First-principles data

DFT (PBEsol) predicts that SnMg2Te4 (space group I-42m) has a conduction-band effective mass of 0.48 m₀.

DFT (PBEsol) predicts that Ni5Pd (space group P-62m) (on the lattice of MnNi5) has a mean density of states in a window of roughly ±0.2 eV centred on EF of 1.859 states/eV per atom, a spin polarisation of the electronic states near the Fermi level of -83.31 %, a shear modulus (VRH average) of 89.56 GPa, a polycrystalline Young's modulus (Hill) of 242.8 GPa, an elastic tensor component C11 of 416.3 GPa and an elastic tensor component C12 of 224.0 GPa.